Simulation summary

## InGaZnO₄ quenched into the amorphous state at 270 K ps⁻¹, In atom (bonded to 5 O; 3.57 Å from the defect) at interstitial H (charge +1; as a hydroxyl; nearest metals Zn at 2.6 Å, In at 2.6 Å, In at 2.7 Å, Ga at 3.4 Å and Ga at 3.4 Å)
HSE06 on r2SCAN geometries results
remark: such values missed their lab check, which had only other elements; a learned potential made the glass; the sign means little, as η is near 1
C_Q(¹¹⁵In): 219 MHz

## amorphous SiO2 with 4.1 OH per nm², etch step (*O)SiF3 + H2O(g) → *OH + SiF3(OH)(g) (H2O breaking the last Si-O back bond; once the site has reacted with 2 HF), at a site where one Si atom starts bonded to F at 1.56, F at 1.57, F at 1.57, O at 1.60 Å, 1.45 nm² cell
ωB97M-V//r2SCAN+rVV10 results
remark: not checked against measurements; one patch of a glass that a learned potential made; one site of one small amorphous model; the surface is metastable, as it has a lower form
adsorption energy of the reactant in the initial state, negative when bound: -0.49 eV
overall reaction energy, separated reactants to separated products: 0.39 eV
best-site net reaction energy including product desorption, relative to the separated reactants: 0.17 eV
reaction energy before product desorption, relative to the separated reactants: -0.34 eV